With r²SCAN, we obtain for a vacant C site at the C-core 90° Shockley partial dislocation in SiC in F-43m, #216 (Burgers vector 1/6⟨112⟩, line along ⟨110⟩, glide plane (111), core structure: glide set, with the double-period reconstruction, one defect per 12.3 Å of line) (remark: this method missed its lab check in Si) a defect–dislocation binding energy at E_F = E_V + 0.52 eV, positive for attraction of 1.88 eV and a defect–dislocation binding energy at E_F = E_V + 1.72 eV, positive for attraction of 3.68 eV.
Calculations on Al on Ga's site at the Ga core of the 90° Shockley partial in GaAs in F-43m (Burgers vector 1/6⟨112⟩, line along ⟨110⟩, glide plane (111), core structure: glide set, with the double-period reconstruction, one defect per 16.0 Å of line) with HSE06 on r2SCAN geometries (remark: the same calculation in r2SCAN missed its lab check in Si) yield a dislocation binding energy of the defect with charge 0, positive if attractive of 0.02 eV.
With r2SCAN on PBEsol geometries, we obtain for Ag-site V impurity at the edge dislocation (b = 1/2⟨110⟩) in Ag in Fm-3m, #225 (Burgers vector b = 1/2⟨110⟩, ξ = ⟨112⟩, glide on (111), linear defect density of 1 per 9.9 Å) (remark: this method missed its lab check; only the best place tried, as it's hardly bound or is repelled) a dislocation binding energy E_b (E_b > 0 means attraction) of -0.03 eV.
With dielectric-dependent r2SCAN hybrid on r2SCAN geometries, we obtain for S on Si's site at the 90° Shockley partial in Si in Fd-3m (Burgers vector 1/6⟨112⟩, line along ⟨110⟩, glide plane (111), core structure: glide set, with the single-period reconstruction, one defect per 15.4 Å of line) (remark: the same calculation in r2SCAN missed its lab check; the clean core has a lower form, which was corrected for) a defect–dislocation binding energy at midgap E_F, q = 0 at the core and q = +1 in the bulk, positive for attraction of 1.50 eV.
Calculations on In-site Ge in the core of the 30° In-core Shockley partial in InP in F-43m, #216 (Burgers vector 1/6⟨112⟩, line along ⟨110⟩, glide plane (111), core structure: glide set, with its core atoms paired along the line, one defect per 16.7 Å of line) with HSE06 on r2SCAN geometries (remark: the same calculation in r2SCAN missed its lab check in Si; includes the potential of a charged line, which depends on the cell) yield a defect–dislocation binding energy at E_F = E_V + 0.83 eV, positive for attraction of 0.94 eV and a defect–dislocation binding energy at E_F = E_V + 1.33 eV, positive for attraction of 0.94 eV.
With HSE06 on r2SCAN geometries, we obtain for interstitial hydrogen at the 30° Shockley partial with an arsenic core in AlAs in F-43m, #216 (Burgers vector 1/6⟨112⟩, line along ⟨110⟩, glide plane (111), core structure: glide set, with its core atoms paired along the line, one defect per 16.1 Å of line) (remark: the same calculation in r2SCAN missed its lab check in Si; includes the potential of a charged line, which depends on the cell) a dislocation binding energy of the defect with charge -1, positive if attractive of 1.37 eV and a dislocation binding energy of the defect with charge +1, positive if attractive of 0.14 eV.
With RPBE on PBEsol geometries, we obtain for substitutional Ir (Ta site) at the mixed-character 1/2⟨111⟩ dislocation with 71° between line and Burgers vector in Ta in Im-3m, #229 (Burgers vector b = 1/2⟨111⟩, ξ = ⟨111⟩, glide on (110), linear defect density of 1 per 8.5 Å) (remark: the same calculation in r2SCAN missed its lab check) a dislocation binding energy E_b (E_b > 0 means attraction) of 0.33 eV.
Calculations on Ti substituting for Ge at the 90° Shockley partial in Ge in Fd-3m, #227 (Burgers vector 1/6⟨112⟩, line along ⟨110⟩, glide plane (111), core structure: glide set, with the single-period reconstruction, one defect per 16.1 Å of line) with r²SCAN (remark: this method missed its lab check in Si; the clean core has a lower form, which was corrected for) yield a defect–dislocation binding energy at E_F = E_V + 0.02 eV, positive for attraction of 1.18 eV and a defect–dislocation binding energy at E_F = E_V + 0.25 eV, positive for attraction of 1.28 eV.
With HSE06 on r2SCAN geometries, we obtain for interstitial nickel at the 90° Shockley partial with an phosphorus core in GaP in F-43m, #216 (Burgers vector 1/6⟨112⟩, line along ⟨110⟩, glide plane (111), core structure: glide set, with the double-period reconstruction, one defect per 15.4 Å of line) (remark: the same calculation in r2SCAN missed its lab check in Si) a dislocation binding energy of the defect with charge 0, positive if attractive of 0.76 eV.
With r²SCAN, we obtain for S_Sb at the Ga core of the 90° Shockley partial dislocation in GaSb in F-43m, #216 (Burgers vector 1/6⟨112⟩, line along ⟨110⟩, glide plane (111), core structure: glide set, with the double-period reconstruction, one defect per 17.3 Å of line) (remark: this method missed its lab check in Si; includes the potential of a charged line, which depends on the cell) a dislocation binding energy of the defect with charge +1, positive if attractive of 0.66 eV.
Calculations on Au on W's site at the 1/2⟨111⟩ screw dislocation in W in Im-3m (Burgers vector 1/2⟨111⟩, line along ⟨111⟩, one defect per 8.2 Å of line) with r2SCAN on PBEsol geometries (remark: this method missed its lab check) yield a dislocation binding energy E_b (E_b > 0 means attraction) of 1.32 eV.
Calculations on Cd_Zn at a perfect a-type screw dislocation in the basal plane in ZnO in P63mc, #186 (Burgers vector 1/3⟨11-20⟩, line along ⟨11-20⟩, core structure: shuffle set, in the middle of a six-membered ring, one defect per 12.9 Å of line) with HSE06 on r2SCAN geometries (remark: the same calculation in r2SCAN missed its lab check in Si) yield a dislocation binding energy of the defect with charge 0, positive if attractive of 0.53 eV.
With RPBE on PBEsol geometries, we obtain for substitutional Zn (Nb site) at the 1/2⟨111⟩ dislocation of screw character in Nb in Im-3m, #229 (b = 1/2⟨111⟩, ξ ∥ ⟨111⟩, defect repeated periodically every 8.5 Å along the line) (remark: the same calculation in r2SCAN missed its lab check in other metals) a dislocation binding energy E_b (E_b > 0 means attraction) of 0.12 eV.